Zn₂Ga₂Sn₂BiSb₅ (C2, No. 5)
functional: r²SCAN
average distance from Sb to its 4 nearest neighbors: 2.710 Å
average distance from Bi to its 4 nearest neighbors: 2.839 Å

Ru₃Zn (P-6m2, No. 187)
functional: r²SCAN
min. optical phonon freq. at Γ (imag. as negative): 96.67 cm-1

BiSb₃S₄TeSe (Cm, No. 8)
functional: r2SCAN+D3(BJ)
density: 5.568 g/cm^3
average nearest-neighbor distance ⟨dNN⟩: 2.694 Å
lattice parameter a: 19.41 Å
lattice parameter b: 4.005 Å
c: 7.030 Å
lattice angle β of the conventional cell: 97.29 degrees

Zn3WN4 (I-42m)
functional: PET-OMat-S (machine-learned potential)
mean atomic volume: 12.6 Å³/atom